Simulation summary

Within AM05, LaNiO3 [Imma, #74] (+0.75% shear strain between [010] and [001]) is found to have a density of states within about 0.2 eV of the Fermi level of 0.389 states/eV per atom.